Calculated properties

* RuRhAl2 [P4/mmm], (110) slab, 8.4-Å-thick slab: DFT-PBEsol surface energy 2.46 J/m²
* cubic aluminum phosphide, (110) slab, 5.8-Å-thick slab: PBE+D3 (remark: doubtful: it includes the strain energy of another functional's geometry) surface energy 1.21 J/m²
* LaCo2B2 [I4/mmm], (100) slab, 5.3-Å-thick slab: vdW-DF2 (remark: doubtful: it includes the strain energy of another functional's geometry) surface energy 1.95 J/m²
* wurtzite InP [P63mc], (10-10) surface, 10.9 Å film: PBE+D3(BJ) (remark: doubtful: it includes the strain energy of another functional's geometry) surface energy 0.74 J/m² [expt.: InP (F-43m): surface energy = 0.86 J/m² (single crystal, (110) face, indentation bend fracture)]
* orthorhombic cobalt ditelluride [Pnnm], (010) slab, 15.7-Å-thick slab: DFT-PBEsol (remark: doubtful: it includes the strain energy of another functional's geometry) surface energy 0.52 J/m²
* theta-tantalum nitride, (11-20) slab, 4.4-Å-thick slab: WC (remark: doubtful: it includes the strain energy of another functional's geometry) surface energy 3.69 J/m²
* NbW3 [Cmmm], (010) slab, 4.5-Å-thick slab: PET-MAD-S 1.6 (machine-learned potential) surface energy 3.13 J/m²
* aluminum tantalate (AlTaO4) [Pbcn], (010) slab, 11.3-Å-thick slab: DFT-PBE (remark: doubtful: it includes the strain energy of another functional's geometry) surface energy 1.30 J/m²
* B2 cobalt aluminide, (110) slab, 12.0-Å-thick slab: DFT-PBE (remark: doubtful: it includes the strain energy of another functional's geometry) surface energy 2.11 J/m²
* TaNbC2 [P-6m2], (11-20) slab, 7.3-Å-thick slab: DFT-r2SCAN surface energy 2.48 J/m²
* AuCuSn2 [P-3m1], (10-10) slab, 3.7-Å-thick slab: DFT-PBEsol surface energy 0.70 J/m²
* MoSi2-type TaNi2, (110) slab, 9.0-Å-thick slab: DFT-PBEsol (remark: doubtful: it includes the strain energy of another functional's geometry) surface energy 2.69 J/m²